rVV10 predicts that HfTi4S10 in P-3m1 (+1.5% biaxial strain in the (0001) plane) (remark: doubtful: the gap is so narrow that the bands may be crossed or inverted) has a calculated smallest direct gap of 0.305 eV.
SCAN gives Ba$_4$PBiO in I4mm, no. 107 a calculated smallest direct gap of 0.772 eV.
DFT-HSE06 gives In4Ta2O11 in P-1 a calculated smallest direct gap of 3.310 eV.
B1WC predicts that Na$_3$TaF$_8$ in C2/c, no. 15 has a calculated smallest direct gap of 6.834 eV.